TaNbCN (Cm, monoclinic) was studied in PBE, where its mean distance from N to its 6 nearest neighbours equals 2.255 Å and its mean distance from C to its 6 nearest neighbours equals 2.252 Å.